Simulation summary

Task: estimate the r²SCAN result for Ta3Nb4Fe (P4/mmm) (spins alternating (110) planes).
Answer: magnetic moment per atom 0.0 μB per atom